At the ωB97M-V//ωB97X-D3(BJ) level, the gas-phase dissociative ionization e⁻ + c-C4F7 → C4F6 (SMILES FC1(F)[C]C(F)(F)C1(F)F) + F⁺ + 2 e⁻ (parent molecule: heptafluorocyclobutyl radical) (remark: not checked against measurements) shows a thermochemical threshold at 0 K of 22.75 eV.
At the RPBE level, Mo at the Σ5 (310)[001] symmetric tilt grain boundary in fcc Ir (1.07 solute atoms per nm²) (remark: the same calculation in r2SCAN missed its lab check) shows an energy change on moving the solute from its most stable bulk Ir site to the most stable segregation site (negative if bound) of -0.26 eV.
At the RPA@r²SCAN on r²SCAN+rVV10 geometries level, the noncentrosymmetric orthorhombic Pca2₁ polymorph of HfO2 (+1% biaxially strained (001) film, homogeneous polarization reversal along the T-phase path) (remark: not checked against measurements) shows a barrier height for polarization switching of 90.0 meV per formula unit.
At the PBEsol level, Ba3Ir4Ge16 (I4/mmm) (r2SCAN structure) shows a ρ₀λ product along a (constant mean free path approximation) of 21.0 ×10⁻¹⁶ Ω m², a ρ₀λ product along c (constant mean free path approximation) of 32.7 ×10⁻¹⁶ Ω m² and a resistivity scaling figure of merit ρλ (constant-λ approximation, from orientation-averaged σ) of 23.9 ×10⁻¹⁶ Ω m².
At the HSE06 on r²SCAN geometries level, an O atom (bonded to 2 Ga and 1 Zn; 2.96 Å from the defect) at an O vacancy (charge +2; the missing O was bonded to 3 Ga; nearest metals Ga at 2.2 Å, Ga at 2.2 Å, Ga at 2.8 Å, Ga at 3.3 Å and Zn at 3.4 Å) in amorphous gallium zinc oxide with an atomic Ga:Zn ratio of 2:1 (remark: such values missed their lab check; a learned potential made the glass; includes a lasting rearrangement of the glass; the sign means little, as η is near 1) shows a ¹⁷O quadrupole coupling constant (C_Q) of 4.47 MHz.
According to r²SCAN-D4//ωB97X-D3(BJ), the gas-phase dissociation Si(OH)3(OMe) → Si(OH)2(OMe) + OH (remark: not checked against measurements) has a bond dissociation energy (BDE) at 0 K of 5.61 eV.
At the rev-vdW-DF2 + harmonic transition-state theory level, B outdiffusion at θ-CuAl2(001) (Al termination) (1.4 B/nm², most stable site at 2.15–4.3 Å depth → most stable site at depth ≤ 2.15 Å) (remark: not checked against measurements) shows a log10 of the rate coefficient in 1/s at 200 °C of 7.2, a log10 of the rate coefficient in 1/s at 300 °C of 8.2 and a log10 of the rate coefficient in 1/s at 400 °C of 8.9.
At the transition-state theory on r²SCAN+rVV10 level, one N2 molecule in amorphous SiOCN containing 11 atomic percent hydrogen (modeled as Si40O40N18C10H14) (at one cell's bottleneck, in a ring of 10 Si, 2 C, 2 N and 6 O atoms, centred 2.19 Å from the nearest atom of the undisturbed glass, closest contact N to H 2.31 Å) (remark: not checked against measurements; the glass is a bond-switching model; for the intact gas, which may also react with the glass; uncertain by an order of magnitude or more; a real film may be far more permeable) shows a log10 permeability coefficient (mol m⁻¹ s⁻¹ Pa⁻¹) for that cell at 25 °C, dilute gas of -29.5, a log10 permeability coefficient (mol m⁻¹ s⁻¹ Pa⁻¹) for that cell at 200 °C, dilute gas of -24.1 and a log10 permeability coefficient (mol m⁻¹ s⁻¹ Pa⁻¹) for that cell at 400 °C, dilute gas of -21.3.